Computed values

K2Pd in I4/mmm; DFT-r2SCAN; ρ: 3.14 g/cm3; energy above the lowest-energy combination of other phases: 200 meV per atom; cohesive energy: 1.76 eV atom⁻¹; total density of states (TDOS) at EF: 0.18 per eV per atom
aluminum monoxycarbide in I-42d; DFT-HSE06; calculated direct gap Eg^dir: 3.26 eV; ρ: 3.06 g/cm3; energy above the lowest-energy combination of other phases: 114 meV per atom; vs experiment: Al2CO (wurtzite, P63mc): density = 3.09 g/cm³ (X-ray density)